Simulation summary

Compound & Case & Functional & Remark & Result \\
\hline
a regular Ge-Ge bond near the interface of nitrided GeO2 on Ge(001) & 1.1 Å into the Ge from interface 2, total charge 0, reaction: among the atoms of Ge-Ge + NH3, a step that breaks Ge-N, Ge-Ge and N-H and forms Ge-H, Ge-H, Ge-O and Ge-N & DFT-r2SCAN & one path at one site in one model; a more direct path may be much lower; an end point may not be fully relaxed; more than one step, with one saddle converged; not checked against measurements & TS energy referenced to the separated reactants, neutral site and gas-phase NH$_{3}$ 2.21 eV \\
ordinary near-interfacial Si–Si bond in a SiO$_{2}$-on-Si$_{0.5}$Ge$_{0.5}$(001) stack (Si$_{0.5}$Ge$_{0.5}$ strained to a$_{∥}$ = a_Si) & 1.6 Å into the Si0.5Ge0.5 from interface 1, total charge 0, reaction: Si-Si + NH3 → Si-NH2 + H-Si & r2SCAN+rVV10 & one path at one site in one model; an end point may not be fully relaxed; not checked against measurements & TS energy referenced to the separated reactants, neutral site and gas-phase NH$_{3}$ 2.49 eV; final-state energy, E$_{FS}$, with the bare neutral site and NH$_{3}$ in the gas phase as the energy zero 0.79 eV \\